formula & space group & case & method & remark & result \\
\hline
HfO$_2$ (polar orthorhombic, No. 29) doped with Ca and Mo on 6.25% and 6.25% of the cation sites respectively & - & zero pressure, single Hf$_{28}$Ca$_2$Mo$_2$O$_{64}$ SQS realization, uniform (no nucleation or domain walls) switching through the tetragonal phase & r2SCAN+rVV10 & not checked against measurements & energy barrier for polarization reversal 41.4 meV per formula unit; E$_{reversed}$ − E$_{initial}$ (dopants fixed in place) -8.5 meV per formula unit; half of the polarisation reversal 2P_s along the c-axis 53.4 μC cm⁻² \\
extra Sn atom in organosilicate glass (SiCOH) whose bridges are one-quarter CH$_2$ & - & q = +1 e, Fermi level in mid-gap, arithmetic mean over the global-minimum sites of the cells & DD-PBE0 on r2SCAN geometries & not checked against measurements; the glass is a bond-switching model & solution energy (atomic Sn reference) -0.59 eV \\
the gas-phase dissociative ionization e⁻ + ZnH(NEtMe) → ZnH + NEtMe⁺ (rearranged) + 2 e⁻ & - & - & ωB97M-V//ωB97X-D3(BJ) & not checked against measurements & 0 K thermochemical threshold energy 8.17 eV \\
a-InGaZnO$_4$ (cooling rate 270 K/ps) & - & O atom (neighbours Ga at 1.88 Å (which has 4 O), Zn at 1.98 Å (4 O), In at 2.11 Å (5 O)), defect-free quenched configuration #7 & r2SCAN ΔSCF & not checked against measurements; a learned potential made the glass & O 1s chemical shift in binding energy, referenced to the average of all O sites in the defect-free film -0.07 eV \\
Y3Ni7B2 & P63/mmc & r2SCAN structure & r2SCAN+SOC + Boltzmann transport with a constant relaxation time & the same calculation in r2SCAN missed its lab check on Hall coefficients for a constant mean free path & normal Hall coefficient at 295 K (low field along a, negative for n-type conduction) -3.67 ×10⁻¹⁰ m³/C; low-field ordinary R$_H$ (295 K, H ∥ c) -2.55 ×10⁻¹⁰ m³/C; ordinary ⟨R$_H$⟩ (295 K, B → 0, orientation average) -3.29 ×10⁻¹⁰ m³/C \\
homogeneous gas reaction in which RhCl(CO) oxidatively adds CH$_4$ to afford RhH(CH$_3$)Cl(CO) & - & - & PBE0-D3(BJ)//ωB97X-D3(BJ) & the same calculation in ωB97M-V missed its lab check on activation energies & Δ‡H at 298 K (singlet PES, referenced to separated reactants) -1.6 kJ mol⁻¹ \\
gaseous NFCl & - & name: chlorofluoronitrogen & binary-encounter-Bethe (BEB) theory on Hartree-Fock orbitals with an ωB97M-V threshold & not checked against measurements & total ionisation cross section σ$_{ion}$ for 12 eV electrons 0.0471 Å²; total ionisation cross section σ$_{ion}$ for 15 eV electrons 0.334 Å²; total ionisation cross section σ$_{ion}$ for 20 eV electrons 1.22 Å²; total ionisation cross section σ$_{ion}$ for 30 eV electrons 2.88 Å²; total ionisation cross section σ$_{ion}$ for 50 eV electrons 4.57 Å²; total ionisation cross section σ$_{ion}$ for 70 eV electrons 5.15 Å² \\
amorphous InGaZnO_x (In/Ga/Zn molar ratio 1/1/2) & - & Zn atom (bonded to 4 O at 1.97 to 2.09 Å), defect-free quenched configuration #2 & LAK on r2SCAN geometries & such values missed their lab check; a learned potential made the glass & ⁶⁷Zn quadrupolar coupling constant C_Q -20.4 MHz \\